DFT results

r2SCAN predicts that K2TlAs (space group Amm2, #38) has a volume of 36 Å³ per atom.

PET-OMAD-S (machine-learned potential) predicts that Ag12In3Sn (space group Im-3m, #229) has a volume of 18 Å³ per atom.